Simulation summary

According to PET-OMat-S (machine-learned potential), Li₂PbGeS₄ (I-42m) has a highest Gamma-point phonon wavenumber of the calculated cell of 373.9 cm^-1.

At the DFT-HSE06 level, actinium(III) oxide (P-3m1) (at 16 GPa) shows a unit-cell parameter a of 4.002 angstrom, a c-axis lattice parameter of 5.787 angstrom, a ρ_calc of 10.38 g/cm³, an average nearest-neighbor distance of 2.457 angstrom, a minimum first-shell coordination distance d_min of O of 2.401 angstrom and a maximum distance from O to its first-shell neighbors of 2.680 angstrom. Measurements on Ac2O3 (hexagonal La2O3 type, P-3m1) at ambient pressure find a density of 9.19 g/cm³ (X-ray diffraction). Measurements on Ac2O3 (hexagonal, P-3m1) at ambient pressure find a = 4.078 Å.